First-principles data

PBEsol predicts that Tb<sub>2</sub>FeSi<sub>2</sub> in C2/m (compare: elements) (remark: 4f moments left out) has a maximum local magnetic moment (PBEsol) of 0.00 Bohr magnetons.